First-principles data

DFT-PBEsol gives BiInAu3Sb (Amm2, no. 38) a formation energy of -0.1 eV/atom.

DFT-HSE06 gives ordered Sn0.4Ge0.6Te(010) (Cm, no. 8) (6.4 Å slab) a theoretical band gap of 0.6 eV.

DFT-PBEsol predicts that Rh3MnSc2(010) (Cmmm, no. 65) (13.1 Å slab) has a mean distance to the nearest neighbour of 2.629 Å, a distance between the film's outermost nuclei of 11.00 Å and a shortest distance between two atoms of 2.532 Å.

vdW-DF-cx predicts that Rb5H3Cl2 (C2/m, no. 12) has a theoretical band gap of 3.2 eV.

r2SCAN+SOC predicts that SnGa2Au2Sr (P-3m1, no. 164) has a theoretical band gap of 0.0 eV.

PET-OMAD-S (machine-learned potential) gives SnCd2Pb2Se5(100) (R-3m, no. 166) (10.7 Å slab) a surface energy of 0.5 J/m2.

DFT-HSE06 predicts that ScNaK2F6(100) (I4/m, no. 87) (8.9 Å slab) has an ionization energy of 8.2 eV.

SevenNet-0 (machine-learned potential) gives a neutral Co-on-Pt antisite (next to 2 Co, 2 Ni and 8 Pt) in NiPt6Co2 (Fmmm, no. 69) (relative to the pure elements, supercell of 27 atoms) a formation energy of 0.0 eV.